ZnO(10-10) (wurtzite), hydroxylated, with 3.0 terminal OH/nm², 3.0 bridging OH/nm² and 3.0 H<sub>2</sub>O/nm², N atom (in C6H18N3Sn; bonded to 2 C and Sn; one of 2 alike) of the adsorbed product of the step O-H* + Sn(NMe2)4 → O-Sn(NMe2)3* + HNMe2, coverage = 0.75/nm2
functional: r²SCAN+rVV10
remark: the product may have lower forms
shortest bond length N-C: 1.44 Å
longest bond length N-C: 1.45 Å
bond length N-Sn: 2.06 Å
height above the adsorbate-free surface's top heavy atom: 2.5 Å

clean AlN(10-10) surface, N atom (in C8H24N4Ta; bonded to 2 C and Ta, and to Al of the surface; one of 2 alike) of reacted Ta(NMe2)5 (split into C8H24N4Ta (on Al and N) and C2H6N (on Al)), coverage = 0.59/nm2
functional: r²SCAN+rVV10
remark: other products may be lower
shortest bond length N-C: 1.48 Å
longest bond length N-C: 1.49 Å
bond length N-Ta: 2.26 Å
bond length N-Al (to the surface): 2.00 Å
height above the adsorbate-free surface's top heavy atom: 1.9 Å